r2SCAN meta-GGA gives migration of the arsenic interstitial in cubic yttrium oxide (path: the lowest for long-range travel, charge +3) (remark: not checked against measurements) an E_mig of 2.00 eV, a migration volume ΔV_m = ∂E_m/∂P of 6.6 Å^3, a dE_m/dε for in-plane biaxial strain, (001) plane (ε > 0 in tension, min. over orientations) of -152 meV/%, a maximum ∂E_m/∂ε_biax over orientations, (001) plane, tensile strain positive of -11 meV/%, a smallest signed change in migration barrier per unit tensile strain over all orientations, uniaxial stress along [110] of -106 meV/% and a (∂E_m/∂ε)_max over orientations, uniaxial stress along [110], tension positive of 52 meV/%.

r²SCAN+rVV10//rev-vdW-DF2 predicts that loss of one H atom from adsorbed CH₃CH(CH₃)CH₃ to the surface, forming CH₃C(CH₃)CH₃* and H*, on Al-terminated NiAl(100) (remark: not checked against measurements) has a ΔE_rxn (species adsorbed separately) of -0.47 eV.